We ran ωB97X-D3(BJ) on gaseous MnMe2⁺ (quintet, cation of: dimethylmanganese) and found that its E_ZPE is 1.897 eV. When P at the Σ5 [001] symmetric tilt grain boundary with (210) boundary plane in fcc Ir (substituted for Ir, areal solute concentration 1.21 atoms/nm²) is calculated with PBEsol + SOC + Landauer transport (remark: the same calculation in r2SCAN missed its lab check on pure metals' clean boundaries; may not be converged), the additional specific resistance due to the solute is 0.096 fΩ m², the AR is 0.593 fΩ m², the mean electron reflection probability is 53.7 % and the Landauer conductance per unit area is 0.9055 ×10¹⁵ S/m². When the etch step (*Si)2(*SiF)GeF → the surface without it + GeF2(g) (GeF2 leaving, with its neighbour's F) on Si₀.₅Ge₀.₅(100)(2×1) with one F per dimer atom (initial Ge site coordination: 1 F at 1.74 Å + 3 Si at 2.40/2.41/2.46 Å, A_cell = 1.22 nm²) is calculated with rev-vdW-DF2//r2SCAN+rVV10 (remark: r2SCAN+rVV10 missed its lab check on barriers; for the first to leave a perfect terrace; one random arrangement of the alloy; the products lie above the transition state; the saddle covers only part of the step), the energy barrier is 1.61 eV. We ran HSE on an Ag_W center in 2H-WS₂ in P6₃/mmc, No. 194 (remark: this charge state isn't settled) and found that its d_min(Ag–S), q = 0 is 2.46 Å, its distance of the Ag atom from the lattice site, charge 0 is 0.15 Å, its d_min(Ag–S), q = -1 is 2.44 Å, its distance of the Ag atom from the lattice site, charge -1 is 0.35 Å, its d_min(Ag–S), q = -2 is 2.52 Å and its distance of the Ag atom from the lattice site, charge -2 is 0.28 Å. When the gas-phase dissociative ionization e⁻ + InMe2(OH2) → InMe2 + H2O⁺ + 2 e⁻ is calculated with r2SCAN-D4//ωB97X-D3(BJ) (remark: not checked against measurements), the thermodynamic threshold energy at 0 K is 12.68 eV. We ran HSE06 on r2SCAN geometries on an O atom (bonded to 3 In; 2.21 Å from the defect) at interstitial H (charge +1; as a hydroxyl; nearest metals Zn at 2.4 Å, In at 2.6 Å, In at 2.7 Å, In at 2.8 Å and In at 2.8 Å) in a-InGaZnO₄ (cooling rate 3 K/ps) (remark: such values missed their lab check; a learned potential made the glass) and found that its NQCC C_Q for ¹⁷O is 4.49 MHz. We ran r2SCAN+rVV10 on Pca2₁ ZrO₂ with Y on 9.38% and V on 9.38% of the cation sites (fully relaxed (zero stress), one Zr₂₆Y₃V₃O₆₄ SQS realization, single ferroelectric domain, Voigt axes 1 ∥ long lattice vector and 3 ∥ P counted from fluorite) (remark: not checked against measurements; the polar phase is strongly distorted; uncertain, as one strain is very soft; functionals disagree widely) and found that its d33 is -59.7 pm/V. When the second transition state in the aqueous cleavage of the Si-Cl bond of SiCl3-Cl by F⁻ (3 further explicit waters, etchant at 1 mol/L, associative path; at this point: Si-Cl breaks) is calculated with ωB97M-V/SMD//B3LYP-D4, the Wiberg bond order (WBO) of the silicon–chlorine bond to the leaving group is 0.26, the IAO partial charge of the central Si is 1.37 e and the IAO charge on the leaving Cl is -0.67 e. We ran r²SCAN on a Hg_Ga center in monoclinic Ga₂O₃ (Ga sublattice position coordinated by 6 O atoms, mean separation 2.00 Å, total spin magnetization 1 μB (charge state 0), 0 μB (charge state -1)) (remark: the host also self-traps holes; from an extrapolated curve; such barriers missed their lab check, and real ones can be far lower) and found that its classical barrier for hole capture at charge state -1 (configuration-coordinate diagram) is 0.03 eV. When the process e⁻ + CF₃OH → CF₃⁻ + OH (DEA, gas phase) (parent molecule: trifluoromethanol) is calculated with PBE0-D3(BJ)//ωB97X-D3(BJ) (remark: not checked against measurements), the thermodynamic threshold energy at 0 K is 3.22 eV. We ran transition-state theory on rev-vdW-DF2//r2SCAN+rVV10 on the reaction [C5H7O2]* + Ru(tmm)(CO)3 → [C5H7O2]Ru(tmm)(CO)2* + CO (Ru(tmm)(CO)3 = tricarbonyl(trimethylenemethane)ruthenium) at a full inhibitor layer of acetylacetone (enol) (bound by Hacac + NH2* → C5H7O2* + NH3; 3.4 per nm²) on amorphous Si3N4 with 4.3 NH2 and 4.3 NH per nm² (1.16 nm² cell, gas at 10 Pa) (remark: not checked against measurements; from a constrained structure, not a true saddle; its edge-sharing tetrahedra may be unusually reactive; one patch of a glass that a learned potential made; the slab has a lower form; with estimated vibrations) and found that its log10 of the net rate per site in s⁻¹ at 150 °C, ignoring competing reactions is -17.9, its log10 of the net rate per site in s⁻¹ at 250 °C, ignoring competing reactions is -14.5 and its log10 of the net rate per site in s⁻¹ at 350 °C, ignoring competing reactions is -12.2. We ran HSE on Ba₂Cd₃Bi₄ in Cmce, No. 64 (geometry optimized at the r²SCAN level, axis convention a < c < b) (remark: without dispersion, so weakly bound layers or chains may lie too far apart) and found that its ballistic conductance per unit area across the (001) plane is 0.125 ×10¹⁵ S/m², its ballistic conductance per unit area across the (100) plane is 0.283 ×10¹⁵ S/m², its ballistic conductance per unit area across the (010) plane is 0.0792 ×10¹⁵ S/m², its ballistic conductance per unit area across the (110) plane is 0.265 ×10¹⁵ S/m², its ballistic conductance per unit area across the (101) plane is 0.246 ×10¹⁵ S/m² and its ballistic conductance per unit area across the (011) plane is 0.118 ×10¹⁵ S/m².